crystal  symmetry  case  theory  VBM depth below vacuum [eV]  measured
MgGeO3  C2/m  (001) facet, 5.7 Å slab  GGA-PBE  6.58  -
GaS  R-3m  isolated sheet, 2 ML  PBEsol+D3(BJ)  5.94  GaS (P63/mmc): ionisation energy = 6.5 eV
SiGe5C6  P31m  (10-10) facet, 4.8 Å slab  DFT-LDA  5.03  -
3C-SiC  F-43m  (110) surface, 12.4 Å film, hydrogen-capped  DFT-LDA  5.19  -
HfSnS4  Imma  (110) facet, 7.7 Å slab  rev-vdW-DF2  6.37  -
SrCaPBr  P4/mmm  (110) facet, 9.2 Å slab  HSE  3.68  -
LaCuOS  P4/nmm  (100) facet, 6.0 Å slab  GGA-PBE  3.64  -
ordered Ge0.5Si0.5O2  P2_12_12  (010) facet, 4.7 Å slab  GGA-PBE  7.69  -
PbPTe3  R-3  sheet, 2 layers  rev-vdW-DF2  5.25  -
Zn2SnO4  Pbam  (010) facet, 14.6 Å slab  GGA-PBE  6.20  Zn2SnO4 (Fd-3m): ionisation energy = 7.94 eV
CuPt-ordered In0.5Ga0.5Sb  R3m  (11-20) facet, 8.9 Å slab  HSE  4.92  -
ordered Na0.75Li0.25S  P-6m2  (11-20) facet, 4.3 Å slab  GGA-PBEsol  3.88  -